Calculated properties

| Crystal | Space group | Method | Remark | Result |
|---|---|---|---|---|
| wolframite-type scandium tantalate (010) | P2/c | DFT-r2SCAN | - | semilocal electron affinity 2.71 eV; semilocal ionisation energy 7.36 eV |
| 3R-TaSe2 | R3m | r2SCAN+rVV10 | - | largest atomic moment 0.40 μB; magnetisation 0.00 T; lead of parallel spins over the best other order -29 meV per magnetic atom |
| Ca6Pt2N | P21/c | DFT-r2SCAN | - | shear modulus 21 GPa; Young's modulus 53 GPa |
| wurtzite-derived zinc silicon nitride | - | DFT-r2SCAN | - | density 4.91 g/cm³; energy above competing phases -206 meV/atom; cohesive energy 4.90 eV/atom |
| AuCu₇ (100) | Fm3̄m | DFT-r2SCAN | - | surface energy 1.57 J/m2 |
| Sc₅GeS₄ | I4/m | DFT-r2SCAN | - | magnetic moment 0.00 μB/atom |
| ErNaP₂S₆ | P1̄ | DFT-r2SCAN | 4f moments left out | magnetic moment 0.00 μB/atom |
| Sr8GaAl11O24Se2 | P-4 | DFT-r2SCAN | - | density 3.28 g/cm³; energy above competing phases 6 meV/atom; cohesive energy 5.99 eV/atom |